r2SCAN+rVV10 predicts that the band of the bend of CH bonded to two C and O (mixed with the umbrella of CH3 bonded to C; 3 modes per cell) at the reacting site after the step O-SiMe3* + [AlMe2(OiPr)]2 → O-Al2Me3(OiPr)2* + SiMe4 (earlier: SiMe3(NMe2) binds at O-H and loses NMe2 as HNMe2) on α-cristobalite SiO2(101) with 4.9 single silanols per nm² (1.6 nm² cell) (remark: such values missed their lab check in r2SCAN+rVV10; the product may have lower forms) has an intensity-weighted ⟨ν̃_harm⟩ of 1369 cm-1. r2SCAN+rVV10 gives the band of the rock of CH3 bonded to N (the 2nd highest in wavenumber of 3 such; one mode per cell) at the reacting site before the step NMe2* → NMe* + CH3* (earlier: NMe2 is adsorbed alone) on bare Ru(0001) (1.0 nm² cell) (remark: such values missed their lab check in r2SCAN+rVV10) a harmonic vibrational wavenumber ν̃ of 1112 cm-1 and a harmonic wavenumber with deuterium substituted for hydrogen of 910 cm-1. r2SCAN meta-GGA gives a P–F defect pair (PSi–FO) in hafnon (HfSiO4) (charge -4, C1 symmetry, local vibrational mode: the highest of 3, mainly a stretch of O-P, in a phonon gap) (remark: its lab check passed, but had no case like this) an ω_harm of 780 cm-1 and a harmonic frequency ω with an O atom 1.67 Å away from the defect's P labeled as ¹⁸O instead of ¹⁶O of 765 cm-1. rev-vdW-DF2 predicts that the band of the symmetric Si-H stretch of SiH3 bonded to Si (2 modes per cell) at the reacting site after the step Si2H6(g) → SiH3* + SiH3* (at the two atoms of one dimer (bare Si and bare Si)) on otherwise H-terminated Si0.75Ge0.25(001)-(2×1) (2.4 nm² surface cell) (remark: the product may have lower forms) has an intensity-weighted ⟨ν̃_harm⟩ of 2122 cm-1.